Bi_2 on Si(111) terminated with 1 ML CH3, counted as one CH3 per top Si atom (energetically best mounded or standing shape) was studied in r²SCAN+rVV10, where its minimum Bi–Bi distance within the cluster equals 2.66 Å, its shortest interatomic distance to H in the surface equals 3.33 Å, its Q_Bader of the cluster equals 0.02 e, its ms of the cluster (Hirshfeld, net) equals 0.0 μ_B and its E_adh (vs. isolated cluster at its as-adsorbed geometry, positive if bound) equals 0.19 eV.

Within r²SCAN+rVV10, the clean MgO(100) surface with an adsorbed Bi_6 cluster (energetically preferred flat adsorption geometry) (remark: the flat form isn't level) is found to have a minimum Bi–Bi distance within the cluster of 2.88 Å, a shortest interatomic distance to O in the surface of 2.47 Å, a Q_Bader of the cluster of -0.23 e, a ms of the cluster (Hirshfeld, net) of 0.1 μ_B and an E_adh (vs. isolated cluster at its as-adsorbed geometry, positive if bound) of 2.22 eV.

Within r²SCAN+rVV10, the clean ZrN(100) surface with an adsorbed Bi_3 cluster (energetically preferred flat adsorption geometry) is found to have a minimum Bi–Bi distance within the cluster of 2.99 Å, a shortest interatomic distance to Zr in the surface of 3.14 Å, a Q_Bader of the cluster of -1.23 e, a ms of the cluster (Hirshfeld, net) of 0.0 μ_B and an E_adh (vs. isolated cluster at its as-adsorbed geometry, positive if bound) of 4.49 eV.

Bi_5 on W(110)-(2×1)-O (0.5 ML, threefold hollow sites) (energetically preferred flat adsorption geometry) was studied in r²SCAN+rVV10 (remark: the flat form isn't level), where its minimum Bi–Bi distance within the cluster equals 3.03 Å, its shortest interatomic distance to O in the surface equals 2.27 Å, its Q_Bader of the cluster equals 0.53 e, its ms of the cluster (Hirshfeld, net) equals 0.0 μ_B and its E_adh (vs. isolated cluster at its as-adsorbed geometry, positive if bound) equals 8.76 eV.